Simulation summary

We ran r2SCAN on K2CrF8 (space group C2/m, no. 12) and found that its formation energy from the elements is -2.49 eV per atom.
When BaCuBiAs (space group P4/nmm, no. 129) is calculated with r2SCAN+rVV10, the absorptive part of the interband relative permittivity at 3 eV is 8.9 and the absorptive part of the interband relative permittivity at 5 eV is 6.7.
When Ba2N2F (space group C2/c, no. 15) is calculated with r2SCAN (remark: metallic, and in good metals electrons carry most of the heat), the B/G is 2.08, the longitudinal sound velocity is 3.63 km/s, the transverse sound velocity is 1.96 km/s, the mean sound velocity v_m is 2.19 km/s, the Debye temp. is 241 K and the minimum phonon thermal conductivity is 0.57 W/m-K.
We ran r2SCAN on Na3Sm3HfS8 (space group R-3m, no. 166) and found that its ab-plane hole mass is 1.0 m₀ and its c-axis hole effective mass is 1.7 m₀.